crystal	case	functional	remark	result
Al2O3 (amorphous, 7.2 surface OH per nm²)	surface O atom (bonded to Al, and to Hf of the adsorbate; level with the adsorbate-free surface's top heavy atom) beside reacted Hf(NEt2)4 (turned into C16H41HfN4 (with H from the slab, on O)), coverage 0.45 per nm²	PBEsol ΔSCF on r2SCAN+rVV10 geometries	its lab check passed, but had no case like this; one small patch, and a learned potential made the glass; the surface is metastable, as it has a lower form; other products may be lower	E_B(O 1s) (adsorbate-free surface E_vac = 0, calibrated to one experimental line) 534.67 eV; O 1s binding energy shift relative to the substrate peak -1.38 eV
HfO2 (amorphous, 6.7 surface OH per nm²)	O atom (bonded to C and Ti, and to Hf of the surface; one of 3 alike) of intact adsorbed Ti(OMe)4, coverage 0.84 per nm²	PBEsol ΔSCF on r2SCAN+rVV10 geometries	its lab check passed, but had no case like this; one small patch, and a learned potential made the glass; a bond of the surface opens	E_B(O 1s) (adsorbate-free surface E_vac = 0, calibrated to one experimental line) 536.10 eV; O 1s binding energy shift relative to the substrate peak 1.59 eV
CH3-functionalized α-cristobalite SiO2(101) with 4.9 Si–CH3 sites/nm²	O atom (in O4Ru; bonded to Ru; one of 2 alike) of reacted RuO4 (turned into CH3O4Ru (with CH3 from the slab, on Si)), coverage 0.61 per nm²	r2SCAN ΔSCF on r2SCAN+rVV10 geometries	its lab check passed, but had no case like this; other products may be lower; less sure, as electrons probably drifted into a level that the hole pulls down	E_B(O 1s) (adsorbate-free surface E_vac = 0, calibrated to one experimental line) 536.93 eV; O 1s binding energy shift relative to the substrate peak 0.10 eV; final-state contribution to the O 1s core-level shift relative to the substrate peak -1.84 eV
bare TiSi2 (001) substrate (C54 phase)	O atom (bonded to C, and to Ti of the surface) of intact adsorbed Mo(CO)6, coverage 0.64 per nm²	r2SCAN ΔSCF on r2SCAN+rVV10 geometries	its lab check passed, but had no case like this; the thin slab distorts; the surface is metastable, as it has a lower form; at best metastable, as a reacted form is lower	BE(O 1s) relative to the Fermi edge with single-line experimental calibration 532.38 eV
hydroxylated (010) surface of β-Ga2O3 with OH densities of 5.8 nm⁻² (terminal) and 5.8 nm⁻² (bridging)	surface O atom (bonded to H and Ga, and to Ti of the adsorbate; 0.3 Å below the adsorbate-free surface's top heavy atom) beside the adsorbed product of the step O-H* + Ti(NMe2)4 → O-Ti(NMe2)3* + HNMe2, coverage 0.73 per nm²	PBEsol ΔSCF on r2SCAN+rVV10 geometries	its lab check passed, but had no case like this; the product may have lower forms	E_B(O 1s) (adsorbate-free surface E_vac = 0, calibrated to one experimental line) 537.09 eV; O 1s binding energy shift relative to the substrate peak 1.32 eV
silicon (100) surface (2×1) whose dimers each carry one hydrogen atom and one OH group, with all the groups on the same side of the row	surface O atom (bonded to H and Si, and to Ti of the adsorbate; level with the adsorbate-free surface's top heavy atom) beside intact adsorbed Ti(OMe)4, coverage 0.85 per nm²	r2SCAN ΔSCF on r2SCAN+rVV10 geometries	its lab check passed, but had no case like this; the surface is metastable, as it has a lower form; at best metastable, as a reacted form is lower	E_B(O 1s) (adsorbate-free surface E_vac = 0, calibrated to one experimental line) 536.91 eV
bare monoclinic-phase ZrO2 (-111) substrate	O atom (bonded to 2 H, and to Zr of the surface; donating an H bond to O) of intact adsorbed H2O, coverage 0.75 per nm²	PBEsol ΔSCF on r2SCAN+rVV10 geometries	its lab check passed, but had no case like this; at best metastable, as a reacted form is lower	E_B(O 1s) (adsorbate-free surface E_vac = 0, calibrated to one experimental line) 538.16 eV; O 1s binding energy shift relative to the substrate peak 2.82 eV
clean anatase TiO2(101)	surface O atom (bonded to 2 Ti, and to Si of the adsorbate; 0.2 Å above the adsorbate-free surface's top heavy atom) beside reacted SiH2I2 (split into H2ISi (on O and Ti) and I (on Ti)), coverage 0.86 per nm²	HSE06 ΔSCF on r2SCAN+rVV10 geometries	its lab check passed, but had no case like this; other products may be lower	E_B(O 1s) (adsorbate-free surface E_vac = 0, calibrated to one experimental line) 536.68 eV; O 1s binding energy shift relative to the substrate peak 1.04 eV
(111)-oriented TiN with O on every N site of the next growth layer and H attached to one of every three such O atoms	surface O atom (bonded to 3 Ti, and to Zn of the adsorbate; 0.1 Å below the adsorbate-free surface's top heavy atom; one of 3 alike) beside the adsorbed product of the step O-H* + ZnEt2 → O-ZnEt* + C2H6, coverage 1.08 per nm²	PBEsol ΔSCF on r2SCAN+rVV10 geometries	its lab check passed, but had no case like this; an idealized termination; the product may have lower forms	BE(O 1s) relative to the Fermi edge with single-line experimental calibration 530.46 eV
bare GaN(10-10)	O atom (in OH; bonded to H, and to Ga of the surface) of reacted H2O (split into OH (on Ga) and H (on N)), coverage 1.01 per nm²	PBEsol ΔSCF on r2SCAN+rVV10 geometries	its lab check passed, but had no case like this; other products may be lower	E_B(O 1s) (adsorbate-free surface E_vac = 0, calibrated to one experimental line) 535.61 eV
TiN(001)/m-ZrO2(010)/TiN(001) stack with 5.5 extra O atoms per nm²	O atom (bonded to 1 Ti at 1.95 Å and 2 Zr at 1.99 to 2.49 Å; 2.8 Å from the defect's centre; 2.0 Å into the monoclinic ZrO2(010) from the electrode's outer plane) at F on N's site (in the electrode's outer plane) in a stack	PBEsol ΔSCF on r2SCAN geometries	atoms' shifts narrowly missed their lab check; one small model of the interface; the oxide's binding energies are probably too high	O 1s XPS peak position in binding energy (E_F = 0, calibrated to one measured peak) 529.79 eV
InGaZnO4 (amorphous, 6.9 surface OH per nm²)	surface O atom (bonded to Ga and In, and to Hf of the adsorbate; 0.4 Å below the adsorbate-free surface's top heavy atom) beside the adsorbed product of the step O-H* + O-Hf(NEtMe)3* → (O)2Hf(NEtMe)2* + HNEtMe (earlier: Hf(NEtMe)4 binds at O-H and loses NEtMe as HNEtMe), coverage 0.86 per nm²	r2SCAN ΔSCF on r2SCAN+rVV10 geometries	its lab check passed, but had no case like this; one small patch, and a learned potential made the glass; the surface is metastable, as it has a lower form; the product may have lower forms	E_B(O 1s) (adsorbate-free surface E_vac = 0, calibrated to one experimental line) 535.17 eV; O 1s binding energy shift relative to the substrate peak 0.63 eV; O 1s initial-state shift vs. the substrate line 0.37 eV; final-state contribution to the O 1s core-level shift relative to the substrate peak 0.26 eV